Computed values

α-Al2O3 (R-3c), Mg on Al's site next to a vacancy of Al, charge -1, spin 1/2, about C1 symmetry, nucleus: Al with 6 O at 1.82 to 1.99 Å, 1.92 Å from the atom with the most spin
functional: hybrid DFT (HSE06)
remark: the ground state is unsure; the isotropic part lacks core polarization
smallest-magnitude principal component of A(²⁷Al): -21.4 MHz
principal ²⁷Al hyperfine coupling of second-largest magnitude: -24.7 MHz
largest-magnitude principal value of the ²⁷Al hyperfine tensor: -24.9 MHz

AlN, point defect As_Al, charge +1, spin 1/2, about Cs symmetry, nucleus: Al with 4 N at 1.87 to 1.91 Å, 1.91 Å from the atom with the most spin
functional: hybrid DFT (HSE06)
remark: this charge is never the stable one; the isotropic part lacks core polarization
smallest-magnitude principal component of A(²⁷Al): -6.64 MHz
principal ²⁷Al hyperfine coupling of second-largest magnitude: -8.41 MHz
largest-magnitude principal value of the ²⁷Al hyperfine tensor: -9.19 MHz